ωB97X-D3(BJ) run on the gas-phase oxidative addition Rh(C2H4)Cp + SiH4 → RhH(C2H4)(SiH3)Cp finished: Hirshfeld partial charge on Rh in the reaction product = 0.29 e
optB88-vdW//rev-vdW-DF2 run on the reaction TiCpCl3* → TiCl3* + (Cp)* on Si-terminated C54-TiSi2(111) precovered with 8.8 Cl per nm², 1.36 nm² cell (remark: the same calculation in rev-vdW-DF2 missed its lab check on clean surfaces' barriers; the surface itself rearranges; counts from the reactant's rearranged layer; the top may be too high, as its layer is in a higher form than the reactant's; the search may have missed a lower arrangement of the layer; may include a further rebuilding of the surface; a lower path may have been missed; only an estimate, as no saddle converged) finished: Ea,app (from the gas-phase reactant) = 3.11 eV